{"compound": "orthorhombic ordered Ga₀.₅In₀.₅As", "space_group": "Pmc2₁", "method": "r2SCAN", "energy of formation [eV/atom]": -0.40}